Simulation summary

formula, space group, theory, density [g/cc], formation energy with respect to competing phases [meV/atom], E_coh per atom [eV atom⁻¹]
CaSrBaH4Cl2, I4mm, r2SCAN, 3.33, 36, 3.40